Task: estimate the r²SCAN, harmonic result for hexagonal F₆HgSr₂ [P6̄2m].
Answer: lowest zone-center optical phonon frequency from r2SCAN (imaginary modes shown as negative) 86 1/cm, largest vibrational wavenumber at the Brillouin-zone centre (r2SCAN, LO shift omitted) 403 1/cm, lowest cell-doubling phonon frequency (r2SCAN, negative if imaginary) 42 1/cm, r2SCAN most negative phonon frequency (0 if no imaginary modes) 0 1/cm, highest lattice vibrational frequency from the r2SCAN meta-GGA 414 1/cm and r²SCAN mean phonon frequency 204 1/cm

Q: What does PBE give for hexagonal B₄TaV [P6/mmm]?
A: The enthalpy of formation is -0.70 eV per atom.

Q: What does r2SCAN give for cubic K₂Pt [Fm3̄m]?
A: The enthalpy of formation is -0.03 eV per atom.

Q: What does r2SCAN give for Co₂LiO₄ spinel?
A: The D_calc is 5.04 g cm⁻³, the decomposition energy (negative if stable) is -26 meV per atom, the cohesive energy (E_coh) is 4.72 eV per atom and the electronic density of states at the Fermi level N(EF) is 0.60 per eV per atom.

Q: What does r²SCAN+U fit to orders give for BaSrNiPoO6 [I-4] (transition: Néel)?
A: The Curie–Weiss temperature ΘCW from exchange parameters fitted to magnetic orderings is -302 K, the magnon band width W_mag (fit to spin configurations) is 69 meV and the magnon velocity from energy mapping is 43.1 km/s.

Task: estimate the PBE result for ErRhIrSi2 [P4/nmm].
Answer: V/N 16.6 A^3/atom

Q: What does r²SCAN+U give for CoPtO3 [Fddd]?
A: The D_calc is 8.82 g cm⁻³ and the decomposition energy (negative if stable) is 182 meV per atom.

Q: What does r2SCAN give for Sm2Au2Cd [P4/mbm]?
A: The enthalpy of formation is -0.81 eV per atom.

Task: estimate the r2SCAN result for LiCdP [P-3m1].
Answer: D_calc 4.42 g cm⁻³, decomposition energy (negative if stable) 208 meV per atom and cohesive energy (E_coh) 2.37 eV per atom

Q: What does r²SCAN+rVV10 give for monoclinic CsLuS₄Sn [C2/m]?
A: The modulus of rigidity is 14 GPa and the elastic modulus (E) is 36 GPa.

Q: What does r2SCAN give for PtGaAl [F-43m]?
A: The bulk modulus (K) is 141 GPa, the modulus of rigidity is 32 GPa and the elastic modulus (E) is 90 GPa.

Q: What does HSEsol give for orthorhombic Be₂Cs₄S₃Te [Pmc2₁]?
A: The net magnetic moment μ is 0.00 Bohr magnetons per atom.